1. fluorite-type CoSi2 (Fm-3m), (111) surface, 15.3 Å film: DFT (LDA) D(E) averaged from about 0.2 eV below to about 0.2 eV above E_F 0.450 states/eV per atom
2. Ta₂GaC, film, in (101̄0) orientation,, about 8 Å thick (on the ordered crystal's own axes), with In for the outermost Ga: DFT-PBE D(E) averaged from about 0.2 eV below to about 0.2 eV above E_F 0.556 states/eV per atom
3. α-Ti (0001) surface (P6₃/mmc), 16.2 Å film: DFT-PBE D(E) averaged from about 0.2 eV below to about 0.2 eV above E_F 1.437 states/eV per atom
4. Y2GaSn2As (Amm2), (010) surface, 6.6 Å film: DFT-PBEsol D(E) averaged from about 0.2 eV below to about 0.2 eV above E_F 0.710 states/eV per atom
5. Fe₂PtPd (110) surface (Pmmm), 6.5 Å film: revPBE D(E) averaged from about 0.2 eV below to about 0.2 eV above E_F 0.842 states/eV per atom, spin polarization ratio near the Fermi energy -67.36 %, maximum site-projected spin moment 3.041 μB
6. TiAl (Pmmm), (110) surface, 9.5 Å film: DFT (LDA) D(E) averaged from about 0.2 eV below to about 0.2 eV above E_F 1.148 states/eV per atom
7. Ir (001) surface, 11.5 Å film: DFT-PBEsol D(E) averaged from about 0.2 eV below to about 0.2 eV above E_F 0.936 states/eV per atom
8. AuAgZn₂ (110) surface (Fm3̄m), 8.8 Å film: DFT-PBEsol D(E) averaged from about 0.2 eV below to about 0.2 eV above E_F 0.297 states/eV per atom